First-principles data

Within r2SCAN on HSE06 geometries, Ru substituting for Ga in GaN (gallium nitride) (charge -1, spin 2, about Cs symmetry, nucleus: Ga with 4 N at 1.90 to 1.96 Å, 3.24 Å from the atom with the most spin, mean of 2 alike) (remark: the ground state is unsure) is found to have a quadrupole coupling eQVzz/h of ⁶⁹Ga of -10.5 MHz and a net spin on the atom (in its Voronoi cell) of 0.009 electrons.